isolated slab with 4 metal-atom layers built from bulk P42/nmc HfO2 in the (110) orientation, indexed on a 3.6 × 3.6 × 5.2 Å cell, with 2 H2O taken up on each face per 26 Å² cell
functional: LDA on r²SCAN+rVV10 geometries
remark: the same calculation in r2SCAN+rVV10 missed its lab check; the bare film was held to its symmetry
energy change from the bare film (per H2O taken up, negative if favorable): -2.551 eV

slab model of the orthorhombic Pca21 Hf0.5Zr0.5O2 (100) surface (free-standing, 2 cation layers), polar axis c, Hf and Zr in alternate planes, with 2 H2O taken up on each face per 26 Å² cell
functional: r²SCAN on r²SCAN+rVV10 geometries
remark: the same calculation in r2SCAN+rVV10 missed its lab check; rough, as the bare film leaves this phase
energy change from the bare film (per H2O taken up, negative if favorable): -1.201 eV